First-principles data

## cubic PaCs₂At₆ in Fm-3m
HSE06 hybrid DFT results
computed Eg (direct): 3.18 eV

## tetragonal InRu₅Hf₄ in P4/mmm
r2SCAN meta-GGA results
ε2 at 0.5 eV excluding the intraband (Drude) term: 21
ε2 at 0.75 eV excluding the intraband (Drude) term: 12
ε2 at 1 eV excluding the intraband (Drude) term: 14
ε2 at 1.25 eV excluding the intraband (Drude) term: 19
ε2 at 1.5 eV excluding the intraband (Drude) term: 21
ε2 at 2 eV excluding the intraband (Drude) term: 20

## tetragonal CuNa₄KO₂Te in P4/mmm
r2SCAN meta-GGA results
number of electrons in occupied 5s states per Te atom: 1.8
tellurium 5s band centre (filled states only, valence band top at zero): -9.64 eV
number of electrons in occupied 5p states per Te atom: 5.3
tellurium 5p band centre (filled states only, valence band top at zero): -1.21 eV

## orthorhombic Mn₂AcSr₃O₈ in Amm2
r2SCAN+U results
D(EF) with spin-orbit interaction: 0.05 per eV per atom